Computed values

Crystal & System & Theory & Remark & O K-edge XANES onset energy at σ = 0.25 Mb [eV] & Absorption-weighted mean photon energy ⟨E⟩ at the O K edge from 528 to 548 eV [eV] & O K-edge XAS peak position (1st of 4 peaks) [eV] & O K-edge XAS peak position (peak 2 of 4) [eV] & Oxygen K-edge NEXAFS peak position (3rd peak out of 4) [eV] & O K-edge XAS peak position (4th of 4 peaks) [eV] \\
\hline
a-InGaZnO$_4$ at a low density of 4.75 g/cm³ & O atom (neighbours Ga at 1.83 Å (which has 4 O), Zn at 1.98 Å (4 O), In at 2.09 Å (5 O)), no defects, quench #7, broadening = 1 eV, energy calibrated to expt. ZnO peak & LAK with a full core hole on r2SCAN geometries & such values missed their lab check; a learned potential made the glass & 531.38 & 538.51 & 533.1 & 536.2 & 539.0 & 546.3 \\